DFT results

| Crystal | Space group | Method | Computed band gap [eV] |
|---|---|---|---|
| TaZr2C | R-3m | r2SCAN | 0.00 |
| HgMgSe2 | Pmn21 | HSE06 | 1.30 |